orthorhombic V₅W₃Pd₄ in No. 44 was studied in optB88-vdW (remark: doubtful: it includes the strain energy of another functional's geometry), where its E_f equals -0.12 eV per atom.